Simulation summary

Formula  Space group  Theory  Net moment [μB per atom]
Pt2BiP7F24  R3m, No. 160  HSE06+D3  0.0
BiMg2VO6  Pnma  r2SCAN meta-GGA  0.0
WTa2CsSi6N12  P-62m, No. 189  r2SCAN meta-GGA  0.0
Rh6SrAs4  P-6m2, No. 187  r2SCAN meta-GGA  0.0
MnMgN2  Pnma, No. 62  r2SCAN meta-GGA  0.0
BaSc4Ir3Cu  P4/nmm  r2SCAN meta-GGA  0.0
FeAs3  C2/c, No. 15  r2SCAN meta-GGA  0.0
Cu3La4Sr8O6N6  Immm, No. 71  r2SCAN meta-GGA  0.0